{"compound": "Ti2Zn2C", "space_group": "R-3m", "method": "MACE-MPA-0 (machine-learned potential)", "remark": "without LO-TO splitting", "top optical phonon [cm-1]": 535}
{"compound": "TaB", "space_group": "Cmcm", "method": "MACE-MPA-0 (machine-learned potential)", "lowest optical phonon at the zone centre (negative if imaginary) [cm⁻¹]": 162.0}